First-principles data

rev-vdW-DF2 predicts that Ge replacing S in 2H-tantalum disulfide (1 in 16) (remark: doubtful: it includes the strain energy of another functional's geometry) has an energy of substitution of 2.7 eV.
r²SCAN+D3(BJ)-ATM predicts that O replacing N (site 1 of 3) in ScHf4N5 [C2/m] (1 in 15) has an energy of substitution of -0.8 eV.
MACE-MPA-0 (machine-learned potential) gives Ti substituting for Nb in NbIr [P4/mmm] (1 in 16) an energy of substitution of -0.4 eV.
LDA gives S substituting for O in Fr2WOCl5 [I4mm] (1 in 4) (remark: doubtful: it includes the strain energy of another functional's geometry) an energy of substitution of 2.7 eV.
r²SCAN+SOC gives W substituting for Zr (15-fold site) in Zr3AlN [Cmcm] (1 in 18) an energy of substitution of 1.9 eV.
SevenNet-0 (machine-learned potential) predicts that Ni replacing Fe in delta-FeAl3Si2 [Pbcn] (1 in 4) has an energy of substitution of 0.7 eV.
PBEsol predicts that Sc replacing Sn in Sn2TiO4 [P4_2/mbc] (1 in 8) has an energy of substitution of -3.1 eV.
r²SCAN gives Ga replacing Au in Mg2YAu2 [I4/mmm] (1 in 10) an energy of substitution of 0.6 eV.